DFT results

optB88-vdW//rev-vdW-DF2 run on AlH(CH3)2Br* → Al(CH3)2Br* + H* on the Al-terminated Al3Ti(110) surface (remark: the same calculation in rev-vdW-DF2 missed its lab check; the top lies below the separated reactants or products) finished: activation barrier from the adsorbed reactant = 0.09 eV
optB88-vdW//rev-vdW-DF2 run on the reaction Al(CH3)F* → AlF* + CH3* on Al/Rh-terminated RhAl(110) (remark: the same calculation in rev-vdW-DF2 missed its lab check) finished: activation barrier from the adsorbed reactant = 0.77 eV